Crystal & Symmetry & Theory & Result & experiment \\
\hline
gallium telluride & No. 160 & r2SCAN+D3 & calculated density 5.39 g/cm3; ΔE vs. competing phases -85 meV atom⁻¹ & GaTe (monoclinic, C2/m): density = 5.44 g/cm³ \\
K5CuO2I2 & Pbam & r2SCAN meta-GGA & calculated density 3.33 g/cm3; ΔE vs. competing phases -10 meV atom⁻¹; cohesive energy 3.04 eV per atom & - \\
RbLaF4 & P4/mmm & DFT (PBEsol) & calculated density 4.64 g/cm3 & - \\
rubidium iron selenide RbFeSe2 & No. 122 & r2SCAN+rVV10 & calculated density 4.22 g/cm3; ΔE vs. competing phases 89 meV atom⁻¹; cohesive energy 3.63 eV per atom & - \\
CeOF2 & Pnma & r2SCAN meta-GGA & calculated density 5.94 g/cm3; cohesive energy 6.00 eV per atom & - \\
(Cl2O)(Cl2)2·H2O & No. 4 & r2SCAN+D4 & calculated density 2.01 g/cm3; ΔE vs. competing phases 108 meV atom⁻¹ & - \\
lutetium manganese boride LuMn2B2 & No. 139 & DFT (PBE) & calculated density 9.03 g/cm3; ΔE vs. competing phases 17 meV atom⁻¹; cohesive energy 5.33 eV per atom; density of states at the Fermi level 0.42 per eV per atom & - \\
intermetallic Zr2Ni7 & No. 12 & r2SCAN meta-GGA & calculated density 8.67 g/cm3; ΔE vs. competing phases -7 meV atom⁻¹; cohesive energy 5.29 eV per atom; density of states at the Fermi level 0.79 per eV per atom & - \\
nickel cobalt oxide Ni3CoO4 & No. 221 & r2SCAN+U+rVV10 & calculated density 6.75 g/cm3; ΔE vs. competing phases 6 meV atom⁻¹ & - \\
neptunium rhodium silicide NpRh2Si2 & No. 69 & DFT (PBE) & calculated density 9.53 g/cm3; ΔE vs. competing phases 171 meV atom⁻¹; cohesive energy 5.77 eV per atom; density of states at the Fermi level 0.57 per eV per atom & - \\
TiFeSb & P4/nmm & r2SCAN+rVV10 & calculated density 7.14 g/cm3; ΔE vs. competing phases 46 meV atom⁻¹; cohesive energy 4.55 eV per atom; density of states at the Fermi level 0.44 per eV per atom & - \\
thortveitite-type indium germanate & No. 12 & r2SCAN meta-GGA & calculated density 5.67 g/cm3; ΔE vs. competing phases -5 meV atom⁻¹; cohesive energy 4.79 eV per atom & - \\